{"compound": "InGaZnO4 in the amorphous phase", "system": "Zn atom (bonded to 4 O at 1.90 to 2.10 Å), sample 3, generated by quenching, no defect introduced", "method": "HSE06 on r2SCAN geometries", "remark": "such values missed their lab check; a learned potential made the glass", "⁶⁷Zn quadrupolar coupling constant C_Q [MHz]": -22.1}